{"formula": "Hf1 S6 Sn1 V1", "sg": "#8", "case": "2D form, layer number N = 1", "xc": "HSE06+D3(BJ)", "largest spin moment on one atom [μB]": 1.093}
{"formula": "Li2MgRuO4", "sg": "P2/m", "xc": "r²SCAN", "largest spin moment on one atom [μB]": 1.262}
{"formula": "Al15 Ge1 In8 P24", "sg": "#146", "xc": "rev-vdW-DF2", "remark": "doubtful", "largest spin moment on one atom [μB]": 0.034}
{"formula": "Cr1 Ga1 O6 V2", "sg": "#146", "xc": "mTASK", "largest spin moment on one atom [μB]": 3.007}
{"formula": "Cd18SnSe17", "sg": "R3m", "xc": "SOGGA", "remark": "doubtful: the moment doesn't fit the electron count, so bands are partly filled on this k-mesh", "largest spin moment on one atom [μB]": 0.513}
{"formula": "rock-salt SnSe", "sg": "Fm-3m", "case": "Co substituting for Sn, 6.25% Co", "xc": "LDA", "largest spin moment on one atom [μB]": 2.022}
{"formula": "Cs2 K2 O4 Os1(010) surface", "sg": "#12", "case": "thickness t = 9.6 Å", "xc": "HSE06", "largest spin moment on one atom [μB]": 0.998}
{"formula": "MgFeF4", "sg": "C2/c", "xc": "PBEsol+SOC", "largest spin moment on one atom [μB]": 3.653, "largest orbital moment on one atom, in size [μB]": 0.109}